Computed values

compound & symmetry & theory & heat of formation [eV atom⁻¹] \\
\hline
Ge5Se4S & C2/m & r2SCAN+rVV10 & -0.16 \\